{"formula": "low-density a-InGaZnO4 model with ρ = 5.24 g·cm⁻³", "case": "Zn atom (bonded to 4 O; 2.82 Å from the defect) at interstitial H (charge -1; as a hydroxyl; nearest metals In at 2.4 Å, In at 2.5 Å, Zn at 2.6 Å, Zn at 2.8 Å and Ga at 3.1 Å)", "xc": "DFT (r2SCAN)", "remark": "not checked against measurements; a learned potential made the glass; metals trap two of the electrons, and in HSE06 such forms are almost never as stable as charge +1; includes a lasting rearrangement of the glass; without the cell's charged background, about 0.2 eV higher per unit of positive charge; with the core hole its sign may differ", "initial-state Zn 1s binding-energy shift (relative to its element's mean in the defect-free film) [eV]": 0.05, "initial-state Zn 1s binding-energy shift (relative to the same atom without the defect) [eV]": 0.11}
{"formula": "the reaction cyclo[C(CC)CCHCHCHCH]* → cyclo[CCCHCHCHCH]* + C2* on Mo(111)", "xc": "rev-vdW-DF2", "remark": "not checked against measurements", "reaction energy (each species adsorbed separately) [eV]": -0.50}
{"formula": "Ge", "sg": "Fd-3m", "case": "knocked-on germanium atom, primary knock-on atom with 4 bonds to Ge, directed along [-1 -0.52 -0.09], 43° from head-on with a bonded neighbor, aimed 1.2 Å wide of the Ge atom 3.8 Å ahead, 144-atom system at 0 K", "xc": "r2SCAN molecular dynamics", "greatest kinetic energy of any other atom (after a recoil of 17.2 eV) [eV]": 3.1}
{"formula": "hydroxylated m-HfO2(-111) slab with 2.3 singly coordinated and 2.3 bridge-bonded OH groups per nm² of surface", "case": "F atom (in C5HF6O2; bonded to C; one of 6 alike) of reacted hexafluoroacetylacetone (enol) (split into C5HF6O2 (on Hf) and H (on O)), surface coverage 0.76 nm⁻²", "xc": "HSE06 ΔSCF on r2SCAN+rVV10 geometries", "remark": "its lab check passed, but had no case like this; other products may be lower", "core-level F 1s binding energy (from the vacuum level of the adsorbate-free surface, calibrated to one measured line) [eV]": 693.58}
{"formula": "zincblende GaAs", "case": "Cl interstitial defect", "xc": "r2SCAN with HSE06 band edges", "remark": "a lower state may be missing; spin-orbit coupling matters here, and is left out", "transition level above valence band (+1/-1) [eV]": 0.97, "transition level below conduction band (+1/-1) [eV]": 0.39}
{"formula": "a-In–Ga–Zn–O with cation ratio In:Ga:Zn = 3:1:2", "case": "O atom (bonded to 1 Ga and 3 Zn; 3.41 Å from the defect) at an O vacancy holding one H (charge +1; as H on metal; the missing O was bonded to 2 In and 1 Ga; nearest metals Ga at 1.8 Å, In at 2.2 Å, In at 2.4 Å, Ga at 3.4 Å and Zn at 3.5 Å)", "xc": "HSE06 on r2SCAN geometries", "remark": "such values missed their lab check; a learned potential made the glass", "quadrupole coupling C_Q of ¹⁷O [MHz]": 0.61}
{"formula": "gaseous [Al(OEt)3]2", "xc": "PBE0-D3(BJ)", "shortest Al-O distance (centre to ligand) [Å]": 1.696, "longest Al-O distance (centre to ligand) [Å]": 1.829, "intrinsic atomic orbital charge on the central Al [e]": 1.38, "Bader charge on the central Al [e]": 2.55, "distance between the two central atoms [Å]": 2.773}
{"formula": "W4 cluster adsorbed on monolayer MoSe2", "case": "lowest-energy isomer identified, without surface reaction", "xc": "r2SCAN+rVV10 in VASP", "remark": "this method missed its lab check; rests on an intact structure that is metastable against reacting with the surface", "binding energy per atom against free atoms (positive if bound) [eV]": 4.36}
{"formula": "ZnCl2 on pristine cubic (bixbyite) In2O3(111)", "case": "0.56 intact molecules per nm²", "xc": "rev-vdW-DF2//r2SCAN+rVV10", "remark": "not checked against measurements", "adsorption energy (negative if bound) [eV]": -1.92}
{"formula": "non-crystalline HfF4", "case": "reaction Hf(acac)2* + F* + Hacac(g) → Hf(acac)3* + HF(g) at a top Hf atom (originally bonded to 6 F), cell area 1.39 nm²", "xc": "HSE06-D3(BJ)//r2SCAN+rVV10", "remark": "not checked against measurements; a state may be metastable; crowded by its periodic images; includes a rearrangement of the surface; one site of one small amorphous model", "reaction energy of the ligand's uptake [eV]": 0.41}
{"formula": "In at the (10-12)[1-210] symmetric tilt grain boundary in hcp Ru", "case": "substituting for Ru 2.9 Å from the boundary plane, one solute atom per 0.69 nm²", "xc": "DFT (r2SCAN)", "remark": "this method missed its lab check", "segregation energy from a substitutional site in bulk Ru (negative if bound) [eV]": -0.23}
{"formula": "Si3N4 on Si(001)", "case": "mean line of the regular Si atoms inside the Si in a stack", "xc": "HSE06 ΔSCF", "remark": "one small model of the interface", "core-level Si 2p binding energy (from the valence band maximum of Si, calibrated to one measured line) [eV]": 99.15}